crystal & space group & functional & specific heat at constant volume at 298 K [J g⁻¹ K⁻¹] \\
\hline
Y$_{4}$MgV$_{3}$O$_{12}$ & P-1, no. 2 & r²SCAN+U & 0.530 \\
Na2BSO4F3 & P-1 & r²SCAN & 0.882 \\
MgHg$_{3}$Te$_{4}$ & P-43m, no. 215 & r²SCAN+rVV10 & 0.171 \\
PbPdF$_{4}$ & I4/mcm, no. 140 & r²SCAN & 0.341 \\
Ba4BiAsO & I4mm & r²SCAN+rVV10 & 0.199 \\
olivine LiInGeO$_{4}$ & - & r²SCAN & 0.509 \\
SrCaTeSe & R3m & r²SCAN+rVV10 & 0.289 \\
NaTiSi2O6 & P-1 & r²SCAN+U & 0.746 \\
thallium tetrafluoroaluminate & C2/c, no. 15 & r²SCAN & 0.398 \\
Mg2Cd3TeS4 & I-4m2 & r²SCAN+rVV10 & 0.357 \\
BaAg$_{4}$Te$_{3}$ & P4/mmm, no. 123 & r²SCAN+rVV10 & 0.207 \\
FeScIn$_{2}$O$_{6}$ & R3, no. 146 & r²SCAN+U & 0.458 \\